When Ag at the Pd position (Ag_Pd) in trigonal O₆Pd₂Zr (space group P3̄1m) (1-in-6 replacement) is calculated with PBEsol+SOC (remark: doubtful), the net spin magnetization integrated over the cell is 0.479 Bohr magnetons, the maximum site-projected spin moment is 0.157 Bohr magnetons and the maximum magnitude of the site-projected orbital moment is 0.021 Bohr magnetons. We ran optB88-vdW on Ga substituting for B in PtB (space group R-3m) (1 in 14) (remark: doubtful: it includes the strain energy of another functional's geometry) and found that its energy of substitution is 0.6 eV. When NaAg3ZrSe3S (space group R3m) is calculated with r2SCAN+rVV10, the direction-averaged hole mass mh (harmonic mean) is 0.652 m0 and the ΔE_mix vs. P4̄3m NaAg₃ZrSe₄ and P4̄3m NaAg₃ZrS₄ is -2.430 meV per atom. When Nb at the Hf position (Nb_Hf) (5-fold site) in monoclinic Hf₃S₄Te₂ (space group C2/m) (1-in-9 replacement) is calculated with HSE06+D3(BJ), the energy of substitution is 2.6 eV. We ran HSE12s on the (0 0 1) surface of orthorhombic PPdTi (space group Pnma) (t_film = 10.9 Å) and found that its near-Fermi-level density of states (DOS, window half-width ≈ 0.2 eV) is 0.537 states/eV per atom. When tetragonal La₄O₄PbSn₃ (space group I4mm) is calculated with SevenNet-0 (machine-learned potential), the enthalpy of formation is -2.2 eV atom⁻¹. When Hf at the Zr position (Hf_Zr) in trigonal Pt₂Se₆Zr (space group P3̄m1) (1-in-4 replacement) is calculated with r2SCAN+D3(BJ), the a-axis lattice constant is 3.734 Å, the unit-cell parameter c is 16.77 Å, the average bond length at the dopant site (6 nearest neighbors) is 2.658 Å and the change in average atomic volume is 0.117 %. When a neutral vacancy on the H sublattice (V_H) in monoclinic HIOSr (space group C2/m) (supercell size: 32 atoms) is calculated with N12, the net spin magnetization integrated over the cell is 1.004 Bohr magnetons and the maximum site-projected spin moment is 0.561 Bohr magnetons. When neutral Xe at an interstitial site (Xeᵢ) in trigonal BaO₆OsPb (space group P312) (supercell size: 27 atoms) is calculated with DFT-PBEsol, the calculated largest gap near EF is 0.706 eV and the calculated HOMO-LUMO gap is 0.507 eV. We ran LAK on a neutral vacancy on the Cr sublattice (v_Cr) (next to 8 Cr) in orthorhombic Cr₅V (space group Cmmm) (supercell size: 24 atoms) and found that its near-Fermi-level density of states (DOS, window half-width ≈ 0.4 eV) is 0.682 states/eV per atom. We ran hybrid DFT (HSE06) on the (112̄0) surface of rhombohedral Ni₃PtSc₄ (space group R3̄m) (t_film = 8.9 Å) and found that its calculated band-gap energy is 0.0 eV. When a neutral Se vacancy (next to 1 Mn) in CsGdMnSe3 (space group Cmcm) (36-atom cell) is calculated with B3PW91 (remark: not the ground state), the calculated largest gap near EF is 0.910 eV, the net spin magnetization integrated over the cell is 70 Bohr magnetons and the maximum site-projected spin moment is 6.877 Bohr magnetons. When the (101̄0) surface of trigonal Ga₃Rh₂Ru (space group P3̄m1) (t_film = 7.3 Å) is calculated with DFT (r2SCAN), the surface energy σ is 2.0 J/m². When a neutral vacancy on the O sublattice (V_O) (site 3 of 12) in triclinic MoO₃ (space group P1) (in the molybdenum-rich limit, using a cell of 32 atoms) is calculated with LAK (remark: doubtful: it includes the strain energy of another functional's geometry), the E_f is 1.0 eV. When a neutral Au vacancy in MnAuZn2 (space group I-4m2) (32-atom cell) is calculated with DFT-PBEsol, the average outward displacement of the defect's nearest neighbors is -0.073 Å and the largest displacement magnitude among host-lattice atoms is 0.124 Å. We ran DFT-PBEsol on a neutral vacancy on the O sublattice (v_O) (site 2 of 2) in orthorhombic perovskite O₃ScV (40-atom supercell, elemental reference states) and found that its E_f is 5.5 eV.